rev-vdW-DF2 run on bare (101̄0) surface of AlN, ordered monolayer of the thiol C2H6S (R-SH → RS* + H*, R = ethyl, H* on a surface anion), surface density 3.24 molecules per nm², 1 in each cell finished: mean molecule–substrate bond count = 2 per molecule, average adsorbate–substrate bond length d(S–Al) = 2.48 Å
rev-vdW-DF2 run on uncoated rutile-phase TiO₂(110), ordered monolayer of the amine C6H7N (R-NH2 → RNH2*, R = phenyl), surface density 5.23 molecules per nm², 2 in each cell (remark: sensitive to the slab's thickness; not every molecule is bonded to the surface) finished: mean molecule–substrate bond count = 0.5 per molecule, length of the bond between the molecule's nitrogen atom and the surface titanium atom = 2.32 Å